{"compound": "BNTi3 (210)", "space_group": "#11", "method": "DFT-r2SCAN", "surface energy γ [J/m2]": 2.23}
{"compound": "InSiTa (001)", "space_group": "#129", "method": "DFT-r2SCAN", "surface energy γ [J/m2]": 0.57}
{"compound": "Rh3SbTe2", "space_group": "P63/mmc", "system": "(10-10) surface", "method": "r²SCAN+rVV10", "surface energy γ [J/m2]": 0.94}
{"compound": "Mg4GeS2", "space_group": "Fd-3m", "system": "(111) surface", "method": "DFT-r2SCAN", "surface energy γ [J/m2]": 0.44}